Calculated properties

* sapphire (alumina), Gd replacing Al (Gd(Al)), neutral defects at 1e20 cm⁻³: r2SCAN + T-matrix and Boltzmann transport (remark: this method missed its lab check) mean inverse phonon lifetime at 2 THz from defect-induced force-constant changes alone 0.77 ns⁻¹, mean inverse phonon lifetime at 3 THz from defect-induced force-constant changes alone 4.6 ns⁻¹, mean inverse phonon lifetime at 4 THz from defect-induced force-constant changes alone 20 ns⁻¹, mean inverse phonon lifetime at 6 THz from defect-induced force-constant changes alone 180 ns⁻¹, mean inverse phonon lifetime at 8 THz from defect-induced force-constant changes alone 170 ns⁻¹, mean inverse phonon lifetime at 12 THz from defect-induced force-constant changes alone 170 ns⁻¹
* o-Hf0.5Zr0.5O2 (Pca2₁, polar) with 4.69% of O sites vacant and uncompensated, zero external stress, random alloy modelled by one Hf16Zr16O61 SQS: r2SCAN+rVV10 (remark: not checked against measurements) bulk modulus K (VRH) 206 GPa, shear modulus (Voigt–Reuss–Hill average) 110 GPa
* tetragonal pentatungsten trisilicide: rev-vdW-DF2 (remark: not checked against measurements) Gibbs energy of formation, harmonic approximation, 200 °C -0.147 eV per atom, Gibbs energy of formation, harmonic approximation, 300 °C -0.149 eV per atom, Gibbs energy of formation, harmonic approximation, 400 °C -0.151 eV per atom
* HfO2 on Al2O3 (both amorphous), O atom (bonded to 1 Al at 1.78 Å and 3 Hf at 2.02 to 2.76 Å; 2.2 Å from the defect's centre; 0.5 Å into the amorphous HfO2 from the interface) at an O vacancy (charge 0; 1.7 Å into the amorphous HfO2 from the interface) in a stack: r2SCAN ΔSCF on HSE06 geometries (remark: atoms' shifts narrowly missed their lab check; one small model of the interface) O 1s binding energy shift with respect to the same atom without the defect 0.02 eV
* GaN (wurtzite), La content 33.3% of cation sites, (0001)-oriented film at -3% biaxial strain, single Ga32La16N48 special quasirandom structure, monodomain: r2SCAN+rVV10 (remark: not checked against measurements) elastic tensor component C11 199 GPa, elastic tensor component C12 116 GPa, elastic tensor component C13 98 GPa, elastic tensor component C33 191 GPa, elastic tensor component C44 29 GPa
* the gas-phase ligand exchange RuF5 + SiH2Cl2 → RuClF4 + SiH2ClF: ωB97M-V//ωB97X-D3(BJ) Eckart tunnelling correction κ for the highest-energy TS at 100 °C 1, Eckart tunnelling correction κ for the highest-energy TS at 200 °C 1, Eckart tunnelling correction κ for the highest-energy TS at 300 °C 1, Eckart tunnelling correction κ for the highest-energy TS at 400 °C 1
* gas-phase reaction GaMe2(OEt) → GaHMe2 + MeCHO: transition-state theory on r2SCAN-D4//PBE0-D3(BJ) (remark: not checked against measurements; the saddle lies below the separated products) log10(k∞/s⁻¹) at 200 °C 0.0, log10(k∞/s⁻¹) at 300 °C 2.3, log10(k∞/s⁻¹) at 400 °C 4.0
* AlN(10-10) fully covered with Al–NH2 and N–H groups (one adsorbate per top-layer Al or N), band of the C-H stretch of CH3 bonded to N (the 3rd highest in wavenumber of 3 such; one mode per cell) at the reacting site after the step N-H* + Hf(NMe2)4 → N-Hf(NMe2)3* + HNMe2, slab model with a cell area of 0.9 nm²: rev-vdW-DF2 (remark: the product may have lower forms) mean length of the bonds involved in the stretch 1.116 Å
* amorphous SiO2 with 4.1 OH per nm², reaction O-H* + AlMe2(OiPr) → O-AlMe2* + iPrOH (AlMe2(OiPr) = isopropoxodimethylaluminium) at a full inhibitor layer of (dimethylamino)trimethylsilane (bound by SiMe3(NMe2) + H* → SiC3H9* + C2H7N; 2.8 per nm²), less one molecule per cell,, 1.45 nm² cell, gas at 10 Pa: transition-state theory on HSE06-D3(BJ)//r2SCAN+rVV10 (remark: not checked against measurements; one patch of a glass that a learned potential made; the slab has a lower form; with estimated vibrations) E_a for desorption of the gaseous product (Arrhenius, 250 °C) 0.52 eV, log10 k in s⁻¹ for the product desorption step at 250 °C 12.0
* dissociative (e,2e) reaction of gas-phase OsOF3 leading to neutral OsOF2 and the F⁺ ion: B2GP-PLYP-D3(BJ)//ωB97X-D3(BJ) (remark: not checked against measurements) 0 K thermochemical limit for the reaction 20.87 eV
* loss of F⁻ from NbF2 on gas-phase electron attachment to leave neutral NbF: r2SCAN-D4//ωB97X-D3(BJ) (remark: not checked against measurements) 0 K thermochemical limit for the reaction 3.29 eV
* RhSi (rhodium silicide) (Pnma, No. 62), V_Si–B complex, B with 6 Rh and 2 Si neighbors: DFT-r2SCAN partial charge on boron from Bader analysis -0.02 e, boron atomic volume V from Bader partitioning 9.0 Å³
* the gas-phase dissociation AlCl2(OiPr)⁻ → AlCl(OiPr) + Cl⁻: ωB97M-V//ωB97X-D3(BJ) (remark: not checked against measurements) energy of dissociation at 0 K 2.36 eV
* gas-phase reaction Zr(NiPr2)4 → Zr(NHiPr)(NiPr2)3 + propene: ωB97M(2)//PBE0-D3(BJ) (remark: not checked against measurements) heat of reaction at 298 K (ΔH, negative if exothermic) 32.0 kJ/mol
* interstitial O in amorphous In-Ga oxide (In:Ga = 1:5), at a site where it rests at charge 0 as a peroxide ion, with O bonded to Ga at 1.91 Å, Ga at 2.04 Å, and O bonded to Ga at 2.08 Å, Ga at 2.21 Å: DD-PBE0 (remark: a learned potential made the glass; not checked against measurements, and a related check on crystals missed; a single hole may be bound too weakly; one site in one model; includes a lasting rearrangement of the glass) effective two-electron correlation energy (U_eff) -0.68 eV
* Co (Fm-3m), cleavage on the (100) plane, cut between atomic planes 1.73 Å apart: DFT-PBEsol cleavage stress σ at an opening of 1.05 Å (unrelaxed) 32.4 GPa, cleavage stress σ at an opening of 1.4 Å (unrelaxed) 23.2 GPa, cleavage stress σ at an opening of 1.9 Å (unrelaxed) 12.6 GPa, cleavage stress σ at an opening of 2.6 Å (unrelaxed) 4.63 GPa, cleavage stress σ at an opening of 3.6 Å (unrelaxed) 0.86 GPa
* HfO2 (hafnium oxide) (P21/c, No. 14), baddeleyite lattice, a < b < c, β = 100°, 1D strain perpendicular to the (100) planes, laterally clamped: DFT-PBEsol (remark: not checked against measurements; in r2SCAN an instability sets in before the peak) ideal strength with lateral strains fixed at zero (first peak in true stress) 33.3 GPa, critical engineering strain ε_c at peak tensile stress 11.6 %
* a-In-Zn-O (cation ratio In:Zn = 1:3), Zn atom (bonded to 4 O at 1.98 to 2.13 Å), pristine structure from quench run 4: r2SCAN with semicore states (remark: such values missed their lab check; a learned potential made the glass) C_Q (e²qQ/h) of ⁶⁷Zn -18.6 MHz
* surface-bound CO on aluminum-terminated Al3Ta(110): r2SCAN+rVV10//rev-vdW-DF2 (remark: the same calculation in rev-vdW-DF2 missed its lab check on binding energies) Gibbs adsorption energy within the harmonic approximation at 200 °C and 10 Pa 0.22 eV, Gibbs adsorption energy within the harmonic approximation at 300 °C and 10 Pa 0.45 eV, Gibbs adsorption energy within the harmonic approximation at 400 °C and 10 Pa 0.68 eV
* 6-atom Rh cluster on the Pt(111) surface, most stable configuration found, no reaction with the surface: RPBE (remark: the same calculation in r2SCAN+rVV10 missed its lab check; its magnetic state differs between methods) cluster binding energy per atom vs. separated adatoms on the surface (positive = bound) 0.59 eV, single-atom removal energy, referenced to an isolated adatom on the surface 0.90 eV, E_f/atom, referenced to the bulk metal 0.79 eV, E_bind per atom, free-atom reference (positive = stable) 4.19 eV, dissociation energy into adsorbed 4-atom and 2-atom clusters 1.17 eV, dissociation energy into adsorbed 3-atom and 3-atom clusters 1.08 eV
* W(110) (bare) against a-Si3N4 terminated by NH2 at 4.3 per nm² and NH at 4.3 per nm², initial uptake of HfCl4 after the inhibitor acetic acid (100 Pa; a layer with a one-molecule gap in each cell wherever it stays), at 10 Pa precursor: transition-state theory on optB88-vdW//r2SCAN+rVV10 (no better than guessing on published processes) (remark: r2SCAN+rVV10 missed its lab check on sticking probabilities; first steps on ideal surfaces, not a film's selectivity; one patch of a glass that a learned potential made; the limits are for a further step that takes 1 s or no time; the slab has a lower form; this approach missed its lab check on selectivity; uptake on Si3N4 may be too high; uptake on W(110) may be too low) lower estimate of log10 of the relative uptake rate, W(110) vs. Si3N4, at T = 150 °C -25.3, lower estimate of log10 of the relative uptake rate, W(110) vs. Si3N4, at T = 250 °C -23.9, lower estimate of log10 of the relative uptake rate, W(110) vs. Si3N4, at T = 350 °C -22.7, upper end of the range of log10(rate on W(110) / rate on Si3N4) for uptake at 150 °C -15.5, upper end of the range of log10(rate on W(110) / rate on Si3N4) for uptake at 250 °C -13.6, upper end of the range of log10(rate on W(110) / rate on Si3N4) for uptake at 350 °C -12.0
* a-InGaZnO4 (low density, 5.24 g/cc), Ga atom (bonded to 4 O; 3.69 Å from the defect) at interstitial H (charge -1; as H on metal; nearest metals Ga at 1.6 Å, Zn at 1.7 Å, In at 3.3 Å, Ga at 3.4 Å and In at 3.4 Å): DFT-r2SCAN (remark: such values missed their lab check; a learned potential made the glass; usually not the lowest form at this charge) ⁷¹Ga quadrupole coupling constant (C_Q) -15.6 MHz, electric field gradient asymmetry parameter 0.57
* beta-silicon nitride, Ag replacing Si (Ag(Si)), spin magnetic moments of 4 and 3 μB in charge states +1 and 0, respectively: DFT-HSE06 (remark: the spin is unsure; such barriers missed their lab check, and real ones can be far lower) classical hole capture barrier at charge 0 from the configuration coordinate diagram 0.05 eV, ΔE_b for h⁺ capture (Marcus), initial charge state 0 0.05 eV
* 4H-silicon carbide, Rh replacing Si (Rh(Si)), at the 2b Wyckoff position with 4 C nearest neighbours, average distance 1.89 Å: DD-RSH-CAM shortest Rh–C bond length, q = +1 1.95 Å, off-centre displacement of the Rh atom at charge +1 0.02 Å, shortest Rh–C bond length, q = 0 1.98 Å, off-centre displacement of the Rh atom at charge 0 0.02 Å, shortest Rh–C bond length, q = -1 2.00 Å, off-centre displacement of the Rh atom at charge -1 0.02 Å
* thermal ALD of Mo on Mo(110) from Mo(C6H6)2, then HI, then H2, doses: 10 Pa for 2 s then 100 Pa for 10 s then 100 Pa for 10 s, with 5 s purges: a mean-field microkinetic model on RPBE//rev-vdW-DF2 (worse than guessing on published processes) (remark: this model missed its lab check; the model has no sink for the precursor's carbon, so any that stays limits growth; no growth of Mo, with solid Mo2C favoured; that may be false, as this functional puts deposition too far uphill; the precursor alone deposits more if its residues can form a compound; a gap in growth may be false, as a full layer can jam in the model) net Mo loading per cycle at T = 300 °C 0.00 atoms/nm², net Mo loading per cycle at T = 400 °C 0.00 atoms/nm²
* gas-phase dissociation SnMe3(NH2) → SnMe2(NH2) + CH3: CCSD(T)//ωB97X-D3(BJ) (remark: not checked against measurements) 0 K bond dissociation energy 2.90 eV
* homogeneous gas reaction in which Ga(CH3)3 and Al(CH3)2Cl swap ligands to yield Ga(CH3)2Cl and Al(CH3)3: ωB97X-D3(BJ) S(products) − S(reactants) at 298 K and 1 bar -2.5 J/(mol K), ΔZPE_rxn -0.7 kJ/mol
* P substituting for Al at the Σ5 (310)[001] symmetric tilt grain boundary in CsCl-type RuAl, 1.18 solute atoms per nm²: RPBE (remark: not checked against measurements) E_seg (best site, relative to the matching site in bulk RuAl, negative if bound) -0.59 eV
* the gas-phase dissociative ionization e⁻ + BMe2(NEt2) → BMe(NEt2)⁺ + CH3 + 2 e⁻: ωB97M-V//ωB97X-D3(BJ) (remark: not checked against measurements) 0 K thermochemical limit for the reaction 9.71 eV
* gaseous AlH2(NH3)⁻, in loosely held pieces, anion of: amminedihydridoaluminium: ωB97M-V//ωB97X-D3(BJ) multiplicity of the most stable spin state 1
* the gas-phase reaction Al(CH3CH(CH2)CH3)2(dmap) → Al(CH3CH(CH2)CH3)2 + dmap, dmap: 1-dimethylamino-2-propoxide: ωB97M-V//PBE0-D3(BJ) (remark: not checked against measurements) ΔH_rxn at 298 K 587.6 kJ/mol
* Si(100)-(2×1), with one Cl on each dimer atom, (dimethylamino)trimethylsilane adsorbed, 1.18 nm² cell: r2SCAN+rVV10 d(N_ads–Cl_surf), shortest 3.03 Å